Simulation summary

Crystal	Space group	Case	Theory	Result
arsenic selenide	No. 12	N at the Se position (NSe), Wyckoff position 4i, 3-fold coordinated by As, average bond length 2.59 Å	r²SCAN+rVV10	Bader charge of the N atom in charge state -1 -1.38 e
3C-gallium phosphide	-	N at the P position (NP)	DFT-r2SCAN	Bader charge of the N atom in charge state 0 -1.50 e